Simulation summary

| Formula | Space group | Functional | Lowest optical phonon at the zone centre (negative if imaginary) [cm⁻¹] | Mean electronic relative permittivity | Long-wavelength refractive index (mean over directions) | Birefringence (extraordinary less ordinary index) |
|---|---|---|---|---|---|---|
| GeCO4 | I-4 | GGA-PBEsol | 197.8 | 3.110 | 1.764 | 0.009 |